We ran PBEsol on orthorhombic W2TiTa (space group Pmmm) and found that its volume per atom is 16.1 Å3/atom.

We ran LDA on tetragonal ordered Zr0.5Ti0.5O2 (space group I-4m2) (+1% equibiaxial strain in (001)) and found that its volume per atom is 12.6 Å3/atom.